Nb<sub>7</sub>Ge (space group #200) was studied in PBEsol, where its density equals 8.691 g/cm³, its mean distance to the nearest neighbour equals 2.637 Å, its lattice constant a equals 5.169 Å and its mean distance from the Nb site to its first shell of neighbours equals 2.989 Å. HfTaW (space group #74) was studied in HSE06, where its formation energy equals -0.05 eV per atom.